Q: What does ωB97M-V/SMD//B3LYP-D4 with 12 explicit outer waters plus a DLPNO-CCSD(T) correction found without them give for the deprotonation of [NbOCl(OH)₂(H₂O)₂] to [NbOCl(OH)₃(H₂O)]⁻ and H⁺ in aqueous solution (remark: the same calculation in ωB97M-V/SMD missed its lab check; the method's mean absolute error on like measurements is 1.9 log units)?
A: The pKa at 25 °C is 3.2.

Task: estimate the LAK with a full core hole on r2SCAN geometries result for an O atom (of a hydroxyl; neighbours Ga at 1.87 Å (which has 4 O), In at 2.21 Å (6 O); H at 0.991 Å; 0.99 Å from the defect) at interstitial H (charge +1; as a hydroxyl; nearest metals Ga at 2.4 Å, Ga at 2.5 Å, In at 2.5 Å, In at 2.6 Å and Zn at 3.3 Å) in InGaZnO₄ in the amorphous state (remark: such values missed their lab check; a learned potential made the glass).
Answer: shift of the onset of the O K-edge absorption (relative to the same atom without the defect) 2.16 eV and shift of the centroid of the O K-edge absorption (relative to the same atom without the defect) 0.93 eV

Task: estimate the r2SCAN ΔSCF on r2SCAN+rVV10 geometries result for a Hf atom (in HfI3; bonded to 3 I, and to Si of the surface) of the adsorbed product of the step Si-H* + HfI4 → Si-HfI3* + HI on Si(100)-(2×1) with two H atoms per dimer, one at each end (areal coverage of 0.85 per square nanometer) (remark: not checked against measurements; the product may have lower forms; less sure for a transition metal in a compound).
Answer: initial-state part of the Hf 4f7/2 shift (relative to Hf bonded to 4 I in gaseous HfI4) -0.31 eV

Q: What does LC-ωPBE-D3(BJ)/SMD//B3LYP-D4 give for neutral Si–N hydrolysis of Si(NH₂)F₂-NH₂ (Si3N4 cluster model) in water (in neat water with 3 additional explicit waters, associative route) (remark: this method missed its lab check; the change with temperature is unreliable; ωB97M-V's Si-N barriers are far below those from measured etch rates)?
A: The log10 of the Eyring rate per bond in s⁻¹ (80 °C, in pure water) is 5.6 and the log10 of the Eyring rate per bond in s⁻¹ (160 °C, in pure water) is 5.3.

Task: estimate the LAK on r2SCAN geometries result for an In atom (bonded to 5 O; 3.83 Å from the defect) at interstitial H (charge +1; as a hydroxyl; nearest metals Zn at 2.5 Å, In at 2.6 Å, In at 2.9 Å, In at 3.1 Å and Ga at 3.2 Å) in amorphous In-Ga-Zn oxide (In:Ga:Zn = 4:2:3) (remark: such values missed their lab check, which had only other elements; a learned potential made the glass).
Answer: quadrupole coupling C_Q of ¹¹⁵In 248 MHz

Task: estimate the r2SCAN+rVV10 result for an isolated Ir adatom on Ir(111) with 0.25 ML of Au substituted into the surface layer (remark: the added element's arrangement is assumed).
Answer: distance to the nearest Ir atom (at its lowest site) 2.44 Å, height above the clean surface's outermost atom (at its lowest site) 1.49 Å, Bader charge (at its lowest site) -0.06 e and magnitude of its Hirshfeld spin moment (at its lowest site) 0.65 μB

Q: What does DD-PBE0 give for H interstitial in amorphous In-Ga-Zn-O (In:Ga:Zn = 2:1:3) (averaged across sites) (remark: a learned potential made the glass; not checked against measurements)?
A: The lowest single-hop barrier (charge +1, the proton moves to another O) is 0.56 eV.

Q: What does r2SCAN give for substitutional Ge on the B site at the (111) intrinsic stacking fault in boron nitride (space group F-43m, no. 216) (defect charge of +1)?
A: The Bader charge of Ge (on the site nearest the fault plane) is 2.21 e, the distance from Ge to its nearest atom (on the site nearest the fault plane) is 1.762 Å, the Bader charge of Ge (far from the fault) is 2.20 e and the distance from Ge to its nearest atom (far from the fault) is 1.755 Å.

Task: estimate the harmonic transition-state theory on RPBE//rev-vdW-DF2 result for SiF₂(CH₃)₂(ads) → SiF(CH₃)₂(ads) + F(ads) on the W(110) surface (remark: DFT didn't follow the whole path; the reactant is unbound in this method, so this means little).
Answer: log10 of the forward rate constant in s⁻¹ (200 °C) 6.0, log10 of the forward rate constant in s⁻¹ (300 °C) 7.1 and log10 of the forward rate constant in s⁻¹ (400 °C) 7.8

Q: What does ωB97M-V//ωB97X-D3(BJ) give for gaseous BrF (name: bromine monofluoride) (remark: not checked against measurements; spin-contaminated)?
A: The anion vertical detachment energy is 3.92 eV.

Q: What does optB88-vdW//rev-vdW-DF2 give for SiBr₃ on the Si-terminated (10-12) surface of TaSi₂ (remark: the same calculation in rev-vdW-DF2 missed its lab check)?
A: The formation energy (against HBr(g), SiH4(g) and H2(g)) is -3.50 eV.

Q: What does HSE06 ΔSCF on r2SCAN geometries give for an Al dopant on a Si site complexed with a C dopant on a Si site (AlSi–CSi) in low quartz (silicon dioxide) (charge -1, atom: Al with 4 O at 1.73 to 1.77 Å, part of the defect) (remark: such values missed their lab check, which had only other elements)?
A: The core-level Al 2p binding-energy shift (relative to Al on Si's site at charge -1) is 0.45 eV.

Task: estimate the HSE06 result for a Mg dopant on a Si site (MgSi) in β-trisilicon tetranitride (using elemental reference phases for the atomic chemical potentials) (remark: not checked against measurements).
Answer: formation energy with Fermi level in mid gap 1.75 eV, most stable charge with Fermi level in mid gap -2 e, formation energy with Fermi level at valence band top (charge -1) 6.11 eV and formation energy with Fermi level at valence band top (charge -2) 7.52 eV

Task: estimate the HISS result for the N-for-O substitution in amorphous Ga-Zn oxide with 5 Ga to every 1 Zn (O site, originally CN = 3 with r(O–Ga) = 1.86, 1.89, 1.98 Å) (remark: a learned potential made the glass; not checked against measurements, and a related check on crystals missed; a single hole may be bound too weakly; one site in one model; may include the glass's own relaxation).
Answer: effective correlation energy U 0.71 eV

Q: What does r2SCAN on r2SCAN+rVV10 geometries give for a Si atom (in H2ISi; bonded to 2 H and I, and to Ge of the surface) of reacted SiH2I2 (split into H2ISi (on Ge and Si) and I (on Si)) on bare Si0.5Ge0.5(100), with buckled dimers (p(2×2)) (coverage 0.82 per nm²) (remark: one random arrangement of the alloy; other products may be lower)?
A: The Bader charge of Si (ground state) is 1.76 e.

Q: What does B3LYP-D4/C-PCM give for the sixth transition state in the aqueous cleavage of the Si-N bond of Si(NH2)2F-NHSiH3 (a cluster model of silicon nitride) by HF2⁻ with NH4⁺ (3 further explicit waters, etchant at 1 mol/L, its parts already together, associative path; at this point: Si-N breaks)?
A: The Si-N distance (bond to the leaving group) is 2.936 Å and the magnitude of the imaginary frequency is 85 cm-1.